DFT results

Ca$_3$As$_4$(130) surface (space group Fdd2, orthorhombic), terminated by 2 As, with 3 Ca beneath, from the bulk band edges
functional: HSE06
VBM depth below vacuum: 4.31 eV

Y$_{11}$Gd$_5$O$_{24}$(001) surface (space group P1, triclinic), YO$_2$-terminated, with Y$_2$O$_2$ beneath, from the bulk band edges
functional: r²SCAN
VBM depth below vacuum: 5.14 eV

As$_5$Te$_7$I(10$\bar{1}$) surface (space group Cm, monoclinic), Te-terminated, with Te and Te beneath, from the bulk band edges
functional: HSE06
VBM depth below vacuum: 4.97 eV

Au2InAlTe4 (space group I-4), (102) surface, ending in Au2InAlTe3 over Te, from the bulk band edges
functional: r²SCAN+rVV10
VBM depth below vacuum: 5.01 eV